Within GGA-PBEsol, spiroffite-type Co2Te3O8 is found to have an average distance from the Co site to its 5 nearest neighbors of 2.040 Å.